Simulation summary

When Cu12NbTi2 (I4/m) (at a pressure of 5 GPa) is calculated with r2SCAN, the density of states within about 0.4 eV of the Fermi energy is 0.524 states/eV per atom. We ran SCAN on VTaO4 (Pmn21) (constrained to the TaNbO4 lattice) and found that its density of states within about 0.4 eV of the Fermi energy is 0.256 states/eV per atom, its spin polarization near the Fermi level is 75.85 % and its largest local spin magnetic moment μ_spin is 1.934 Bohr magnetons.